{"compound": "I2N8Rb4", "space_group": "Amm2", "method": "r2SCAN+rVV10", "volume [Å³ per atom]": 24.0}